Calculated properties

We ran r2SCAN+rVV10 on RbCuPS4 (I4/mcm) and found that its electron effective mass mn* (density of states) is 7.9 mₑ, its effective conduction band density of states (300 K) is 5.6e+20 cm⁻³, its energy separation to the next conduction band of the same spin is 0.00 eV, its effective mass of a hole (m*h) is 2.9 mₑ, its density of states effective mass of holes is 6.8 mₑ and its NV (300 K) is 4.4e+20 cm⁻³.
We ran r2SCAN+rVV10 on Cs₂PoO₃ (P321) and found that its electron effective mass mn* (density of states) is 2.2 mₑ, its effective conduction band density of states (300 K) is 8.3e+19 cm⁻³, its gap to the next-higher conduction band is 0.60 eV, its effective mass of a hole (m*h) is 4.2 mₑ, its density of states effective mass of holes is 3.7 mₑ and its NV (300 K) is 1.8e+20 cm⁻³.
We ran DFT-r2SCAN on Na₂SrZn₂S₄ (C2/m) and found that its electron effective mass mn* (density of states) is 0.29 mₑ, its effective conduction band density of states (300 K) is 4e+18 cm⁻³, its gap to the next-higher conduction band is 0.83 eV, its effective mass of a hole (m*h) is 1.1 mₑ, its density of states effective mass of holes is 2.6 mₑ and its NV (300 K) is 1.1e+20 cm⁻³.
When Ba₂CuMo₂F₁₄ (C2/c) is calculated with r2SCAN+U, the electron effective mass mn* (density of states) is 11 mₑ, the effective conduction band density of states (300 K) is 9.1e+20 cm⁻³, the energy separation to the next conduction band of the same spin is 0.00 eV, the energy of the opposite-spin conduction band minimum above the CBM is 1.32 eV, the density of states effective mass of holes is 17 mₑ and the NV (300 K) is 1.8e+21 cm⁻³.
When CdZnTeSe (I212121) is calculated with r2SCAN+rVV10, the electron effective mass mn* (density of states) is 0.11 mₑ, the effective conduction band density of states (300 K) is 8.9e+17 cm⁻³, the gap to the next-higher conduction band is 1.81 eV, the effective mass of a hole (m*h) is 0.59 mₑ, the density of states effective mass of holes is 1.1 mₑ and the NV (300 K) is 2.8e+19 cm⁻³.
We ran DFT-r2SCAN on CaMg3SiN4 (I41/a) and found that its electron effective mass mn* (density of states) is 0.36 mₑ, its effective conduction band density of states (300 K) is 5.5e+18 cm⁻³, its gap to the next-higher conduction band is 0.54 eV, its effective mass of a hole (m*h) is 3.8 mₑ, its density of states effective mass of holes is 7.9 mₑ and its NV (300 K) is 5.6e+20 cm⁻³.
When SrAgBiSe₃ (P2₁/m) is calculated with r2SCAN+rVV10, the electron effective mass mn* (density of states) is 0.70 mₑ, the effective conduction band density of states (300 K) is 1.5e+19 cm⁻³, the gap to the next-higher conduction band is 0.53 eV, the effective mass of a hole (m*h) is 1.1 mₑ, the density of states effective mass of holes is 3.1 mₑ and the NV (300 K) is 1.4e+20 cm⁻³.
We ran DFT-r2SCAN on PuOF₂ (C2/c) and found that its electron effective mass mn* (density of states) is 5.1 mₑ, its effective conduction band density of states (300 K) is 2.9e+20 cm⁻³, its energy separation to the next conduction band of the same spin is 0.16 eV, its energy of the opposite-spin conduction band minimum above the CBM is 1.05 eV, its effective mass of a hole (m*h) is 3.1 mₑ and its density of states effective mass of holes is 2.5 mₑ.
We ran DFT-r2SCAN on Ba₂As₃O₆Br (P2₁/m) and found that its electron effective mass mn* (density of states) is 3.1 mₑ, its effective conduction band density of states (300 K) is 1.4e+20 cm⁻³, its gap to the next-higher conduction band is 0.03 eV, its effective mass of a hole (m*h) is 2.6 mₑ, its density of states effective mass of holes is 3.9 mₑ and its NV (300 K) is 2e+20 cm⁻³.
When HoPaSi2O8 (I-4m2) is calculated with DFT-r2SCAN, the electron effective mass mn* (density of states) is 22 mₑ, the effective conduction band density of states (300 K) is 2.6e+21 cm⁻³, the gap to the next-higher conduction band is 0.02 eV, the effective mass of a hole (m*h) is 2.7 mₑ, the density of states effective mass of holes is 7.7 mₑ and the NV (300 K) is 5.3e+20 cm⁻³.
When orthorhombic KMnF₃ (Pnma) is calculated with r2SCAN+U, the electron effective mass mn* (density of states) is 0.52 mₑ, the effective conduction band density of states (300 K) is 9.5e+18 cm⁻³, the energy separation to the next conduction band of the same spin is 1.45 eV, the effective mass of a hole (m*h) is 12 mₑ, the density of states effective mass of holes is 30 mₑ and the NV (300 K) is 4.1e+21 cm⁻³.
When Ga₂SeS₂ (Cc) is calculated with DFT-r2SCAN, the electron effective mass mn* (density of states) is 0.26 mₑ, the effective conduction band density of states (300 K) is 3.4e+18 cm⁻³, the gap to the next-higher conduction band is 0.40 eV, the effective mass of a hole (m*h) is 1.4 mₑ, the density of states effective mass of holes is 2.7 mₑ and the NV (300 K) is 1.1e+20 cm⁻³.
When LiTlReCl₆ (P-31c) is calculated with r2SCAN+rVV10, the electron effective mass mn* (density of states) is 9.0 mₑ, the effective conduction band density of states (300 K) is 6.8e+20 cm⁻³, the energy separation to the next conduction band of the same spin is 0.00 eV, the effective mass of a hole (m*h) is 3.9 mₑ, the density of states effective mass of holes is 3.4 mₑ and the NV (300 K) is 1.5e+20 cm⁻³.
We ran r2SCAN+rVV10 on RbTlGeS3 (C2/m) and found that its electron effective mass mn* (density of states) is 1.7 mₑ, its effective conduction band density of states (300 K) is 5.4e+19 cm⁻³, its gap to the next-higher conduction band is 0.88 eV, its effective mass of a hole (m*h) is 1.2 mₑ, its density of states effective mass of holes is 2.6 mₑ and its NV (300 K) is 1.1e+20 cm⁻³.
When AcPdRuO₆ (P-31c) is calculated with DFT-r2SCAN, the electron effective mass mn* (density of states) is 17 mₑ, the effective conduction band density of states (300 K) is 1.7e+21 cm⁻³, the energy separation to the next conduction band of the same spin is 0.20 eV, the effective mass of a hole (m*h) is 9.9 mₑ, the density of states effective mass of holes is 12 mₑ and the NV (300 K) is 1.1e+21 cm⁻³.
When CsNiIrF₆ (Imma) is calculated with r2SCAN+U, the electron effective mass mn* (density of states) is 9.6 mₑ, the effective conduction band density of states (300 K) is 7.5e+20 cm⁻³, the energy separation to the next conduction band of the same spin is 0.66 eV, the effective mass of a hole (m*h) is 6.0 mₑ, the density of states effective mass of holes is 13 mₑ and the NV (300 K) is 1.2e+21 cm⁻³.